First-principles data

- HfAl$_3$ [#139], hafnium self-interstitial ($\mathrm{Hf_{i}}$), tetragonal D0_22-ordered, space group I4/mmm (No. 139): DFT (r2SCAN) (remark: this method missed its lab check on diffusion in compounds; its lowest form is Hf on Al's site plus Al interstitial; a lower path may exist) in-plane migration energy E$_m$ (⊥ c) 1.50 eV, basal-plane diffusion activation energy Q, E$_f$ + E$_m$, stoichiometric composition at 300 °C 3.33 eV, migration energy in the basal plane, referenced to the lowest-energy metastable state on the migration path 0.68 eV, migration energy along the c axis 2.87 eV, c-axis diffusion activation energy Q, E$_f$ + E$_m$, stoichiometric composition at 300 °C 4.71 eV, c-direction migration barrier E$_m$ (reference: lowest metastable intermediate on the path) 2.77 eV